HSE06 on r²SCAN+rVV10 geometries gives wurtzite Al0.75Sc0.25N with B on 8.33% of the cation sites ((0001) film at 0% biaxial strain, one quasi-random Al32Sc12B4N48 cell, uniform polarization reversal through the layered hexagonal structure) a computed band gap (at the transition state) of 3.0 eV.